Computed values

* Ga2AlBSb4 (space group P3m1): rev-vdW-DF2 average DOS within approximately ±0.2 eV of the Fermi level 0.048 states/eV per atom
* Zr2MoRh (space group Fm-3m): mBEEF average DOS within approximately ±0.2 eV of the Fermi level 0.692 states/eV per atom, average Fermi velocity 4.598 10⁵ m/s
* GeSbS$_3$ (space group R3m): SCAN+rVV10 average DOS within approximately ±0.2 eV of the Fermi level 0.562 states/eV per atom
* tantalum sulfide (Ta$_3$S$_2$) (space group I4/mmm): rVV10 average DOS within approximately ±0.2 eV of the Fermi level 0.461 states/eV per atom, Voigt–Reuss–Hill shear modulus 53.63 GPa, VRH-averaged elastic modulus E 131.3 GPa, elastic constant C$_{11}$ 299.0 GPa, elastic constant C$_{12}$ 98.82 GPa, elastic constant C$_{13}$ 20.89 GPa
* intermetallic MgLaCd$_2$ (space group R$\bar{3}$m), lattice parameters set to MgLaAg$_2$ values: r²SCAN+SOC average DOS within approximately ±0.2 eV of the Fermi level 0.511 states/eV per atom, average Fermi velocity 5.618 10⁵ m/s
* intermetallic CaIrZn (space group Imma): HSE06 average DOS within approximately ±0.2 eV of the Fermi level 0.392 states/eV per atom
* lanthanum aluminum germanide (space group P6/mmm): WC average DOS within approximately ±0.2 eV of the Fermi level 0.345 states/eV per atom
* vanadium cobalt silicide (VCoSi) (space group P$\bar{6}$2m): HISS average DOS within approximately ±0.2 eV of the Fermi level 0.091 states/eV per atom, spin polarization near E$_F$ 4.66 %, maximum spin magnetic moment on a single atom 1.590 μB
* calcium silver oxide (CaAgO$_2$) (space group P4/mmm): OFR2 average DOS within approximately ±0.2 eV of the Fermi level 0.151 states/eV per atom, average Fermi velocity 8.304 10⁵ m/s
* ordered ZrS$_{0.5}$Se$_{0.5}$Te (space group P3m1), uniaxial [11$\bar{2}$0] strain of +0.5%: r²SCAN+D3(BJ)-ATM average DOS within approximately ±0.2 eV of the Fermi level 0.113 states/eV per atom, strain energy per atom 0.154 meV per atom, applied uniaxial stress (σ > 0 for tension) 0.416 GPa
* intermetallic Zr$_4$TiGa (space group P4/mmm): HSEsol average DOS within approximately ±0.2 eV of the Fermi level 0.840 states/eV per atom
* gold silicide (Au$_7$Si) (space group Fm$\bar{3}$m): LDA average DOS within approximately ±0.2 eV of the Fermi level 0.298 states/eV per atom
* intermetallic BaAuSn (space group P6$_3$/mmc), (11$\bar{2}$0) plane strained biaxially by +1.5%, remaining dimensions unchanged: PBEsol+D3(BJ) average DOS within approximately ±0.2 eV of the Fermi level 1.027 states/eV per atom
* intermetallic TiTaW$_2$ (space group F$\bar{4}$3m): vdW-DF2 average DOS within approximately ±0.2 eV of the Fermi level 1.136 states/eV per atom, average Fermi velocity 5.202 10⁵ m/s
* intermetallic VCo$_3$Al$_2$ (space group P4/mmm), uniaxial [001] strain of +2.4%: PBEsol+SOC average DOS within approximately ±0.2 eV of the Fermi level 0.851 states/eV per atom, maximum spin magnetic moment on a single atom 0.606 μB, largest absolute orbital contribution to an atom's magnetic moment 0.017 μB
* intermetallic Sc$_3$Ir$_2$Sn$_3$ (space group P$\bar{6}$2m): HSE06 average DOS within approximately ±0.2 eV of the Fermi level 0.304 states/eV per atom
* intermetallic LaNiGa$_3$ (space group I4mm): vdW-DF2 average DOS within approximately ±0.2 eV of the Fermi level 0.539 states/eV per atom
* molybdenum carbide (Mo$_3$C) (space group Immm): HISS average DOS within approximately ±0.2 eV of the Fermi level 0.501 states/eV per atom, average Fermi velocity 5.673 10⁵ m/s
* Heusler InCu$_2$Y (space group Fm$\bar{3}$m): LDA average DOS within approximately ±0.2 eV of the Fermi level 0.330 states/eV per atom, average Fermi velocity 6.694 10⁵ m/s
* 1T-titanium(IV) selenide, uniaxial [11$\bar{2}$0] strain of +1.2%: r2SCAN average DOS within approximately ±0.2 eV of the Fermi level 0.227 states/eV per atom, average Fermi velocity 3.136 10⁵ m/s
* intermetallic TaRu$_2$Pt (space group I$\bar{4}$m2): r2SCAN average DOS within approximately ±0.2 eV of the Fermi level 0.601 states/eV per atom, average Fermi velocity 4.232 10⁵ m/s, intraband plasma frequency ω$_p$ (isotropic average) 4.670 eV, basal-plane Drude plasma energy ħω_p 4.814 eV, free-carrier plasma energy in the c direction 4.369 eV, ⟨ρλ⟩ (orientational average) 11.43 10⁻¹⁶ Ω m²
* intermetallic Ag$_5$Zn (space group P$\bar{6}$m2): LDA average DOS within approximately ±0.2 eV of the Fermi level 0.297 states/eV per atom
* platinum ditelluride (space group P$\bar{3}$m1), uniaxial [11$\bar{2}$0] strain of +0.5%: r2SCAN average DOS within approximately ±0.2 eV of the Fermi level 0.379 states/eV per atom, average Fermi velocity 5.092 10⁵ m/s, strain energy per atom 0.232 meV per atom, applied uniaxial stress (σ > 0 for tension) 0.534 GPa
* TlP (space group I4/m), at 1 GPa: PBEsol average DOS within approximately ±0.2 eV of the Fermi level 0.317 states/eV per atom
* intermetallic Sc$_3$IrIn$_2$Al$_3$ (space group P$\bar{6}$2m): TM average DOS within approximately ±0.2 eV of the Fermi level 0.383 states/eV per atom
* VCu2 (space group Immm): PBEsol+SOC average DOS within approximately ±0.2 eV of the Fermi level 0.685 states/eV per atom
* diamond-cubic Ge (space group Fd-3m): GFN1-xTB (tight binding) average DOS within approximately ±0.2 eV of the Fermi level 0.023 states/eV per atom
* intermetallic W$_5$Pt (space group Cmmm): LDA (VWN) average DOS within approximately ±0.2 eV of the Fermi level 0.873 states/eV per atom
* intermetallic Hf$_2$CrMn$_3$ (space group R$\bar{3}$m), uniaxial [1$\bar{1}$00] strain of -1.5%: r²SCAN+rVV10 (remark: doubtful) average DOS within approximately ±0.2 eV of the Fermi level 0.600 states/eV per atom, spin polarization near E$_F$ 5.27 %, maximum spin magnetic moment on a single atom 2.686 μB
* hafnium(II) oxide (space group P$\bar{6}$2m): BLYP average DOS within approximately ±0.2 eV of the Fermi level 0.031 states/eV per atom
* intermetallic AuRh$_3$ (space group P$\bar{6}$m2): AM05 average DOS within approximately ±0.2 eV of the Fermi level 1.635 states/eV per atom, average Fermi velocity 2.947 10⁵ m/s
* intermetallic TiTa$_2$Cr (space group P4/mmm): PBEsol average DOS within approximately ±0.2 eV of the Fermi level 1.513 states/eV per atom, average Fermi velocity 3.454 10⁵ m/s, elastic constant C$_{11}$ 291.5 GPa, elastic constant C$_{12}$ 139.2 GPa, elastic constant C$_{13}$ 142.8 GPa, elastic constant C$_{33}$ 239.9 GPa